compound & system & functional & remark & segregation energy at the most stable site, relative to a substitutional site in bulk Rh (negative = favorable segregation) [eV] \\
\hline
S at the Rh Σ3 (112)[1$\bar{1}$0] symmetric tilt GB (fcc) & solute coverage of one atom per 0.71 nm² & r2SCAN meta-GGA & this method missed its lab check & -1.24 \\